DFT results

| Compound | Theory | Shortest distance across [Å] |
|---|---|---|
| rhombohedral PrAlO3(01-12) on top of scheelite-type SrZnF4(001) | r2SCAN+rVV10 | 1.82 |